First-principles data

HSE06+D3 predicts that trigonal W₂NbS₅Cl (#164) has a volume of 17.2 A^3/atom.
r2SCAN predicts that tetragonal W₈Ti (#139) has a volume of 15.9 A^3/atom.